DFT results

Calculations on an In atom (bonded to 6 O; to 5 O without the defect; 3.64 Å from the defect) at interstitial H (charge -1; as a hydroxyl; nearest metals Zn at 2.5 Å, Ga at 2.5 Å, In at 2.6 Å, In at 2.7 Å and Zn at 3.0 Å) in low-density non-crystalline InGaZnO4 (mass density 5.24 g/cm³) with DFT (r2SCAN) (remark: not checked against measurements; a learned potential made the glass; metals trap two of the electrons, and in HSE06 such forms are almost never as stable as charge +1; includes a lasting rearrangement of the glass; without the cell's charged background, about 0.2 eV higher per unit of positive charge; with the core hole its sign may differ) yield an initial-state In 1s binding-energy shift (relative to its element's mean in the defect-free film) of -0.67 eV and an initial-state In 1s binding-energy shift (relative to the same atom without the defect) of 0.00 eV.